When Zr2Be2C3 (space group R-3m) is calculated with DFT (r2SCAN), the formation energy is -0.64 eV per atom.

We ran r²SCAN+rVV10 on Rb2LiCuMg2Te3Se (space group P1) and found that its shear modulus μ is 13 GPa and its elastic modulus is 34 GPa.

We ran the study of doping limits (r²SCAN, against HSE06's band edges) on Pr2OBr2 (space group P-4m2) and found that its EF − EV at the p-type doping limit is -0.34 eV and its n-type doping limit below the conduction band minimum is -1.13 eV.

When Hf3SnC2 MAX phase is calculated with DFT (r2SCAN), the cell volume per atom is 15.7 Å³ per atom.

When rutile-type ZrO2 (space group P42/mnm) is calculated with DFT (r2SCAN), the density is 5.30 g/cm^3, the E_hull (compound itself excluded from the hull) is 62 meV atom⁻¹ and the cohesive energy is 7.45 eV per atom. Experimentally, ZrO2 (monoclinic, P21/c) has a density of 5.73 g/cm³ (free from Hf). Experimentally, ZrO2 (phase not stated) has a cohesive energy of 7.7 eV per atom (heat of atomization, solid oxide).

When HfNb5S8 (space group Pm) is calculated with DFT (r2SCAN), the highest magnetic moment on any atom is 0.43 Bohr magnetons, the spontaneous magnetization is 0.00 T, the absolute spin polarisation at the Fermi level is 0.00 % and the E(lowest non-FM order) − E(FM) is -12 meV per magnetic atom.

We ran DFT (r2SCAN) on pyrochlore Lu2Ti2O7 (space group Fd-3m) and found that its cell volume per atom is 11.4 Å³ per atom.

We ran DFT (r2SCAN) on full-Heusler Ni2HfSn and found that its density is 11.40 g/cm^3, its E_hull (compound itself excluded from the hull) is 71 meV atom⁻¹, its cohesive energy is 5.21 eV per atom and its D(EF) is 0.47 per eV per atom. In the lab, Ni2HfSn (Fm-3m) shows a density of 11.35 g/cm³ (AlCu2Mn type, powder, X-ray density).